DFT results

Formula & Space group & Case & Theory & Remark & Result \\
\hline
AgInSeS & P3m1 & 3 + 3 superlattice & DFT (PBEsol) & - & density 6.796 g/cm³; mean distance to the nearest neighbour 2.716 Å; lattice constant a 3.846 Å; lattice constant c 19.10 Å; mean distance from Se to its 6 nearest neighbours 2.773 Å; mean distance from S to its 6 nearest neighbours 2.692 Å \\
TaTiIr$_2$Rh$_2$Zn$_2$ & P$\bar{4}$m2, tetragonal & 2 + 2 superlattice & AM05 & doubtful: it includes the strain energy of another functional's geometry & energy of formation -0.63 eV per atom \\
Pt$_2$Cu$_3$Au$_3$ & P2/m, monoclinic & 1 + 1 superlattice & DFT (r2SCAN) & - & energy of formation -0.09 eV per atom \\
PbSnSe$_2$ & - & ultrathin sheet & DFT-LDA & doubtful: it includes the strain energy of another functional's geometry & energy of formation -0.22 eV per atom \\
Fe$_2$Pt$_3$Ni & P4/mmm, tetragonal & - & AM05 & - & net moment 1.25 μB per atom \\
L10 NiPt & P4/mmm, tetragonal & - & PBEsol+DMFT & - & largest lasting moment of a d shell in the paramagnet 0.302 μB; largest instantaneous moment of a d shell 1.061 μB; mass enhancement of the quasiparticles 1.599 \\
Ca2La2Zn2Al & R-3m & 2 + 2 superlattice & DFT (PBEsol) & - & volume 27.1 Å³ per atom \\
BaSrGa6Al2 & P4mm & 1 + 1 superlattice & SCAN & - & calculated band gap 0.00 eV \\